Computed values

Mg3SeTe2 (Imm2), +2.25% biaxial strain in the (010) plane, other dimensions held / PBEsol / lowest ω$_{opt}$(Γ) (< 0 if imaginary) 52.59 cm⁻¹